First-principles data

| Formula | Space group | Method | Cell volume per atom [Å3/atom] |
|---|---|---|---|
| Pd3AuInSn | P3m1 | SevenNet-l3i5 (machine-learned potential) | 17.7 |
| cubic AgSnSb | F-43m | LDA | 25.0 |